{"formula": "AlN (aluminum nitride)", "sg": "P63mc, hexagonal", "case": "ordered alloy formed by replacing 1 out of every 8 Al atoms with Sn, wz-Al7SnN8, charge-neutral, SG Cm, stretched along [0001] under uniaxial stress conditions", "xc": "r²SCAN", "remark": "the cell distorts with no load, and only one orientation of that was followed", "magnetic moment per 16-atom cell at 0% tensile strain [μB]": 0.74, "magnetic moment per 16-atom cell at 1% tensile strain [μB]": 0.77, "magnetic moment per 16-atom cell at 2.5% tensile strain [μB]": 0.80, "magnetic moment per 16-atom cell at 5% tensile strain [μB]": 0.84, "magnetic moment per 16-atom cell at 7.5% tensile strain [μB]": 0.88, "magnetic moment per 16-atom cell at 10% tensile strain [μB]": 0.90}
{"formula": "the reaction H2* → 2 H* on Ru(10-15) precovered with 1.8 dmbd per nm²", "case": "1.69 nm² cell, dmbd: 2,3-dimethylbutadiene", "xc": "rev-vdW-DF2", "remark": "not checked against measurements; an adsorbed state may be short-lived; it may split as it lands", "energy of reaction with all species adsorbed separately [eV]": -0.76}
{"formula": "single Pd adatom at a densely packed step edge of Ta(110)", "xc": "transition-state theory on r2SCAN+rVV10 with PBEsol's prefactor", "remark": "this method missed its lab check on barriers; the program warned about an electronic state; the slab's magnetism may be an artefact", "terrace hopping rate per path at 25 °C [s⁻¹]": 820, "terrace hopping rate per path at 100 °C [s⁻¹]": 60000, "terrace hopping rate per path at 250 °C [s⁻¹]": 7.9e+06, "terrace hopping rate per path at 400 °C [s⁻¹]": 1.2e+08}
{"formula": "ZrC (zirconium carbide)", "sg": "Fm-3m, cubic", "case": "substitutional In impurity at the Zr site, chemical potentials bounded by the elemental phases or spontaneous vacancy formation, competing compounds not considered", "xc": "r²SCAN", "remark": "not checked against measurements", "solution energy of In under Zr-rich conditions, relative to bulk In [eV]": 4.99, "solution energy of In under C-rich conditions, relative to bulk In [eV]": 3.84}
{"formula": "amorphous gallium-zinc oxide (2:1 Ga:Zn)", "case": "Zn atom (bonded to 4 O; 2.57 Å from the defect) at interstitial H (charge -1; as a hydroxyl; nearest metals Ga at 2.4 Å, Zn at 2.6 Å, Zn at 2.7 Å, Zn at 3.1 Å and Ga at 3.2 Å)", "xc": "r²SCAN", "remark": "such values missed their lab check; a learned potential made the glass; metals trap two of the electrons", "zinc-67 quadrupolar coupling C_Q [MHz]": 18.7, "EFG asymmetry parameter η": 0.79}
{"formula": "initially bare Si(111), with adatoms and rest atoms (2×2), after adsorbing 5.2 Br per nm²", "case": "1.53 nm² cell", "xc": "HSE06//r2SCAN+rVV10", "remark": "a rebuilt layer, which a real surface needn't reach; r2SCAN+rVV10 missed its lab check on level shifts", "HOMO level of the slab's upper half relative to vacuum [eV]": -5.90, "E_CBM − E_vac for the slab's top half [eV]": -4.30}
{"formula": "gas-phase reaction MoH2Cp2 + Si(NH2)4 → MoH(NHSi(NH2)3)Cp2 + H2", "case": "second reactant: a molecular model of an amino group; surface modeled: silicon nitride", "xc": "ωB97M-V//ωB97X-D3(BJ)", "Eckart tunneling correction factor for the highest transition state at 100 °C": 1.2, "Eckart tunneling correction factor for the highest transition state at 200 °C": 1.1, "Eckart tunneling correction factor for the highest transition state at 300 °C": 1.1, "Eckart tunneling correction factor for the highest transition state at 400 °C": 1.1}
{"formula": "alpha-alumina", "case": "complex formed by a substitutional C impurity at the O site and a substitutional Ga impurity at the Al site, charge 0, spin 1, about C1 symmetry, nucleus: O with 4 Al at 1.85 to 2.05 Å, 2.59 Å from the atom with the most spin", "xc": "HSE06", "p-projected spin magnetization within the atom's PAW sphere [electrons]": 0.041}
{"formula": "pristine CoSi2(111) terminated by a complete Si–Co–Si triple layer", "case": "Co atom (bonded to 4 C and Co) of intact adsorbed Co2(CO)8, surface coverage 0.91 nm⁻²", "xc": "PBEsol ΔSCF on r2SCAN+rVV10 geometries", "remark": "its lab check passed, but had no case like this; its calibration, in a metal, may not carry over; at best metastable, as a reacted form is lower; a charge-transfer final state, so the main line may lie higher; less sure for a transition metal in a compound", "Co 2p3/2 core-level binding energy (CLBE, Fermi-level reference, aligned to one measured peak) [eV]": 780.43}
{"formula": "baddeleyite (zirconia)", "case": "substitutional Cu impurity at the Zr site, spin state with total moment 0 μB for defect charge -1 and 1 μB for defect charge -2", "xc": "r²SCAN", "remark": "the spin is unsure; such values missed their lab check", "0 K emission peak width (FWHM) for capture of a CBM electron by the -1 charge state [eV]": 0.55}
{"formula": "ZrSi2 (zirconium disilicide)", "sg": "Cmcm, orthorhombic", "case": "substitutional Sc impurity at the Zr site, chemical potentials bounded by the elemental phases or spontaneous vacancy formation, competing compounds not considered", "xc": "RPBE on r2SCAN geometries", "remark": "not checked against measurements", "solution energy of Sc under Zr-rich conditions, relative to bulk Sc [eV]": -0.04, "solution energy of Sc under Si-rich conditions, relative to bulk Sc [eV]": -1.70}
{"formula": "Cu (copper)", "sg": "Fm-3m, cubic", "case": "Co–Co solute pair (both atoms on Cu lattice sites), supercell of 108 sites, pair 3.58 Å apart on sites 3.57 Å apart with 4 host neighbours in common, moments aligned parallel", "xc": "PBEsol on rescaled r2SCAN geometries", "remark": "the same calculation in r2SCAN missed its lab check on indium's pairs in Cu and Ag", "Eb (positive if bound) [eV]": 0.003}
{"formula": "cluster of 4 Pt atoms on the bare RuO2(110) surface", "case": "before reaction with the surface", "xc": "r2SCAN+rVV10", "remark": "this method missed its lab check; the slab's magnetism may be an artefact", "energy difference between heaped or upright and flat-lying structures (former minus latter) [eV]": -0.04}
{"formula": "bimolecular gas-phase exchange SiH2I2 + SiH(CH3)3 → SiH3I + SiI(CH3)3", "xc": "transition-state theory with Eckart tunneling on ωB97M-V//ωB97X-D3(BJ)", "remark": "not checked against measurements; part of the path wasn't followed, so the barrier may be higher", "log10 of the ratio of reaction rate to collision rate at 100 °C in the high-pressure limit": -24.1, "log10 of the ratio of reaction rate to collision rate at 200 °C in the high-pressure limit": -20.1, "log10 of the ratio of reaction rate to collision rate at 300 °C in the high-pressure limit": -17.5, "log10 of the ratio of reaction rate to collision rate at 400 °C in the high-pressure limit": -15.6}
{"formula": "β-Si3N4(0001) with 6.0 NH2 and 6.0 NH per nm²", "case": "reaction N-H* + SiBr4 → N-SiBr3* + HBr (first ligand exchange), 1.50 nm² cell", "xc": "HSE06-D3(BJ)//r2SCAN+rVV10 with a ωB97M-V cluster correction", "remark": "r2SCAN+rVV10 missed its lab check on barriers", "activation energy Ea measured from the adsorbed state [eV]": 0.31, "barrier height measured from the separated reactants [eV]": -0.24, "reverse barrier from an intermediate [eV]": 0.36}
{"formula": "interstitially incorporated V in amorphous W50Si20N30", "case": "largest interstitial voids as initial sites, relaxed, arithmetic mean over sites", "xc": "RPBE on r2SCAN geometries", "remark": "the same calculation in r2SCAN missed its lab check; a learned potential made the glass; the glass settled further at some sites; single hops understate the barrier to diffusion", "lowest barrier for a single hop [eV]": 1.48, "solution energy at the transition state of the lowest-barrier hop (bulk V reference) [eV]": 0.77}